With HSE06 ΔSCF on r2SCAN+rVV10 geometries, we obtain for a Ti atom (in C4H12N2Ti; bonded to 2 N, and to 2 O of the surface) of the adsorbed product of the step O-H* + O-Ti(NMe2)3* → (O)2Ti(NMe2)2* + HNMe2 (earlier: Ti(NMe2)4 binds at O-H and loses NMe2 as HNMe2) on hexagonal La2O3(0001) hydroxylated to 10.0 OH groups/nm² (surface coverage 0.83 nm⁻²) (remark: its lab check passed, but had no case like this; one of several forms of this termination; the surface is metastable, as it has a lower form; its calibration, in a metal, may not carry over; the product may have lower forms; a little less sure, as it converged slowly; less sure for a transition metal in a compound) a Ti 2p3/2 core ionization energy (relative to the vacuum level of the surface with no adsorbate, calibrated using one experimental peak) of 459.64 eV.
With HSE, we obtain for a pair made of La incorporated on the Hf sublattice and F incorporated on the O sublattice in hafnium orthosilicate (HfSiO4) (I41/amd) (lowest-energy configuration for each charge state) (remark: not checked against measurements) a V_rel (q = 0) of 17.4 Å3, a rate of change of formation energy with (001) in-plane biaxial tensile strain at charge 0 of -317 meV/%, a strain sensitivity of the defect formation energy under [100] uniaxial tensile stress, signed minimum over orientations (q = 0) of -164 meV/% and a strain derivative of the defect formation energy for uniaxial stress along [100] (tensile strain positive), charge state 0, maximum over defect orientations of -137 meV/%.
With PBEsol ΔSCF on r2SCAN+rVV10 geometries, we obtain for a C atom (in C9H17N2O3Zr; bonded to 3 H and N; one of 3 alike) of the adsorbed product of the step O-Zr(C5H5)(NMe2)2* + O3 → O-Zr(C5H5)(NMe2)(NMeCH2-OOOH)* (earlier: ZrCp(NMe2)3 binds at O-H and loses NMe2 as HNMe2) on hydroxylated monoclinic ZrO2(-111), with 4.5 bridging OH per nm² (coverage 0.75 per nm²) (remark: its lab check passed, but had no case like this; the product may have lower forms) a C 1s core ionization energy (relative to the vacuum level of the surface with no adsorbate, calibrated using one experimental peak) of 289.90 eV.
With r²SCAN, we obtain for Sc:HfO2 in the non-polar Pbcn phase, with Sc on 6.25% of cation sites and compensating V_O on 1.56% of O sites (in-plane cell vectors of the polar phase's (001) plane scaled by 0% biaxial strain, own orientation of lowest energy, one special quasi-random Hf30Sc2O63 cell) (remark: not checked against measurements) a total energy relative to the ferroelectric orthorhombic (Pca2_1) film of 54.8 meV per formula unit.
Calculations on a •N≡Ga3 dangling bond with an added H, near the interface of Si3N4 on polar-face GaN (1.0 Å deep in GaN, interface 2, N-face (000-1) GaN/Si3N4) with HISS (remark: one site in one model; the defect moves or rebonds away from this site; its rebonding leaves an atom further out short of a bond; a lower structure may be missing; a form with H as a separate proton is probably lower; not checked against measurements) yield a hydrogen binding energy referenced to the free atom (Fermi energy at the GaN valence-band maximum, positive if favourable) of 2.31 eV.
With r2SCAN-D4/SMD//B3LYP-D4, we obtain for the aqueous cleavage of the B-O bond of B(OH)2-OSi(OH)3 (a cluster model of borosilicate glass) by F⁻ (2 further explicit waters, etchant at 1 mol/L, associative path) (remark: this method missed its lab check) a free energy of activation ΔG_act (25 °C, max. rise from reactants or any prior minimum) of 68.1 kJ/mol and a base-10 logarithm of the per-bond Eyring rate in s⁻¹ at 25 °C and an etchant concentration of 1 mol L⁻¹ of 0.9.
With RPBE, we obtain for a single Ni atom adsorbed on the Ti(0001) surface at a biaxial tensile strain of 3% (remark: not checked against measurements; the adatom is metastable, as it's lower once it enters or rearranges the surface) a minimum activation energy for surface diffusion by hopping of 0.140 eV.
With r²SCAN, we obtain for vanadium incorporated on the Sn sublattice in cassiterite (stannic oxide) (M_tot = 0 μ_B at q = +1, M_tot = 1 μ_B at q = 0) (remark: such energies were too low in their lab check) a vertical emission energy for radiative electron capture at charge state +1 of 0.23 eV, a vertical optical ionization energy, electron to the conduction band, initial charge state 0 of 1.70 eV, a vertical emission energy for radiative capture of a hole by the defect in charge state 0 of 0.07 eV and a vertical excitation energy from the VBM to the defect level, initial charge state +1 of 1.54 eV.
With transition-state theory on RPBE//r2SCAN+rVV10, we obtain for the etch step COF2(g) → COF (on 1 O) + F (on 1 W) (COF2 breaking its C-F bond) on clean monoclinic WO3(001) surface (surface area of 1.08 nm² per cell) (remark: not checked against measurements) a log10 of the reaction rate per free site (s⁻¹) from the gas at 1 Torr and 25 °C of -23.2, a log10 of the reaction rate per free site (s⁻¹) from the gas at 1 Torr and 250 °C of -13.1 and a log10 of the reaction rate per free site (s⁻¹) from the gas at 1 Torr and 600 °C of -7.6.
Calculations on an O atom (bonded to 3 In and 1 Ga; 3.26 Å from the defect) at interstitial H (charge +1; as a hydroxyl; nearest metals In at 2.4 Å, In at 2.6 Å, In at 2.6 Å, In at 2.8 Å and In at 2.9 Å) in In-Ga-O in the amorphous phase (In:Ga at. ratio 3:1) with r²SCAN (remark: such values missed their lab check; a learned potential made the glass) yield a ¹⁷O quadrupolar coupling constant C_Q of -2.40 MHz and an EFG tensor asymmetry of 0.81.
With transition-state theory on r2SCAN+rVV10, we obtain for the etch step (*Ge)(*GeH)2Ge(OCH3) + H2O(g) → (*Ge)(*GeH)Ge(OCH3)(OH) + *GeH2 (H2O breaking the Ge-Ge chain bond) on Ge(110), with one H on each top Ge atom (1.36 nm² cell) (remark: this method missed its lab check on barriers) a log10 of the reaction rate per free site in s⁻¹ from the gas phase at 1 Torr and 25 °C of -25.7, a log10 of the reaction rate per free site in s⁻¹ from the gas phase at 1 Torr and 250 °C of -13.7, a log10 of the reaction rate per free site in s⁻¹ from the gas phase at 1 Torr and 600 °C of -7.1, a log10 of the forward rate constant (s⁻¹) at 25 °C, starting from the adsorbed reactant of -20.5 and a log10 of the forward rate constant (s⁻¹) at 250 °C, starting from the adsorbed reactant of -6.9.
Calculations on the surface reaction WOF4_ad → WOF3_ad + F_ad on Si-terminated WSi2(112) (tetragonal phase) in the presence of 7.2 coadsorbed H per nm² (in-plane cell area 1.24 nm²) with harmonic transition-state theory on RPBE//rev-vdW-DF2 (remark: the barrier may be too high, as the path starts above the reactants' lowest state; the layer rearranges into a higher form than its reference, and a lower one may exist; any barrier to entering the layer is left out; may be too fast, as any rise to the separated fragments isn't counted) yield a common logarithm of the reaction probability per surface collision from the gas phase at 300 °C, layer blocking not included of -12.8.